Calculated properties

Ag3SbS4 [Pmn21]
functional: r2SCAN
maximum squared thickness-shear coupling factor: 7.8 %
maximum effective transverse piezoelectric stress constant of a clamped thin film: 0.55 C/m²
maximum thin-film energy harvesting figure of merit: 3.2 GPa

ZnInAlTe3Se [P1]
functional: r2SCAN+rVV10 and r2SCAN
maximum squared thickness-shear coupling factor: 0.7 %
maximum effective transverse piezoelectric stress constant of a clamped thin film: 0.13 C/m²
maximum thin-film energy harvesting figure of merit: 0.17 GPa

Sr₂GeSe₂S₂ [Ama2]
functional: r2SCAN+rVV10 and r2SCAN
maximum squared thickness-shear coupling factor: 10.3 %
maximum effective transverse piezoelectric stress constant of a clamped thin film: 0.65 C/m²
maximum thin-film energy harvesting figure of merit: 4.2 GPa

ZrMo₂O₈ [Pmn2₁]
functional: r2SCAN
maximum squared thickness-shear coupling factor: 3.7 %
maximum effective transverse piezoelectric stress constant of a clamped thin film: 0.30 C/m²
maximum thin-film energy harvesting figure of merit: 0.8 GPa

MgHg2CdTe4 [I-42m]
functional: r2SCAN+rVV10 and r2SCAN
maximum squared thickness-shear coupling factor: 0.5 %
maximum effective transverse piezoelectric stress constant of a clamped thin film: 0.13 C/m²
maximum thin-film energy harvesting figure of merit: 0.1 GPa

HfV₂O₆ [Cm]
functional: r2SCAN+U and HSE06
maximum squared thickness-shear coupling factor: 8.5 %
maximum effective transverse piezoelectric stress constant of a clamped thin film: 1.52 C/m²
maximum thin-film energy harvesting figure of merit: 7.4 GPa

AgGaAl₄S₈ [P4̄2m]
functional: r2SCAN
maximum squared thickness-shear coupling factor: 1.1 %
maximum effective transverse piezoelectric stress constant of a clamped thin film: 0.17 C/m²
maximum thin-film energy harvesting figure of merit: 0.5 GPa

Na₃Y(CO₃)₃ [Ama2]
functional: r2SCAN
maximum squared thickness-shear coupling factor: 3.9 %
maximum effective transverse piezoelectric stress constant of a clamped thin film: 0.32 C/m²
maximum thin-film energy harvesting figure of merit: 1.7 GPa

Bi12GeO20 [I23]
functional: r2SCAN
maximum squared thickness-shear coupling factor: 12.3 %
maximum effective transverse piezoelectric stress constant of a clamped thin film: 1.48 C/m²
maximum thin-film energy harvesting figure of merit: 6.3 GPa

Al₂CS [I4̄2d]
functional: r2SCAN
maximum squared thickness-shear coupling factor: 0.1 %
maximum effective transverse piezoelectric stress constant of a clamped thin film: 0.15 C/m²
maximum thin-film energy harvesting figure of merit: 0.3 GPa

YBi₂ScO₆ [R3]
functional: r2SCAN
maximum squared thickness-shear coupling factor: 54.5 %
maximum effective transverse piezoelectric stress constant of a clamped thin film: 5.29 C/m²
maximum thin-film energy harvesting figure of merit: 51.5 GPa

chalcopyrite BeSnAs₂
functional: r2SCAN
maximum squared thickness-shear coupling factor: 0.1 %
maximum effective transverse piezoelectric stress constant of a clamped thin film: 0.07 C/m²
maximum thin-film energy harvesting figure of merit: 0 GPa

MgTa₂O₆ [P321]
functional: r2SCAN
maximum squared thickness-shear coupling factor: 0.3 %
maximum effective transverse piezoelectric stress constant of a clamped thin film: 0.72 C/m²
maximum thin-film energy harvesting figure of merit: 2.7 GPa

Co₃MnS₄ [P4̄3m]
functional: r2SCAN+U and HSE06
maximum squared thickness-shear coupling factor: 3.4 %
maximum effective transverse piezoelectric stress constant of a clamped thin film: 0.26 C/m²
maximum thin-film energy harvesting figure of merit: 0.99 GPa

FeCr2SeS3 [Cm]
functional: r2SCAN+U and HSE06
maximum squared thickness-shear coupling factor: 0.5 %
maximum effective transverse piezoelectric stress constant of a clamped thin film: 0.19 C/m²
maximum thin-film energy harvesting figure of merit: 0.27 GPa

γ-In₂Se₃ [P6₁]
functional: r2SCAN+rVV10 and r2SCAN
maximum squared thickness-shear coupling factor: 0.4 %
maximum effective transverse piezoelectric stress constant of a clamped thin film: 0.13 C/m²
maximum thin-film energy harvesting figure of merit: 0.1 GPa